Computed values

## freestanding (0001)-oriented film of wurtzite ZnO (P63mc, 7 cation layers thick), 2×2 cell, with 2 × (OH⁻ added on the positive face and H⁺ added on the negative face), doped with 1 Ga for Zn and 1 N for O per 36 Å² cell, dopants in the outermost cation layer at the polarization's negative face
r²SCAN+rVV10 results
remark: not checked against measurements
mean change on doping in the bond vectors of cation layer 7, counted from the polarization's positive face: 0.15 Å